First-principles data

La4Cd4SiGe3 (space group C2)
functional: SG4
volume: 24.8 Å³/atom

NaBaLaBr6 (space group P3)
functional: r2SCAN
volume: 30.8 Å³/atom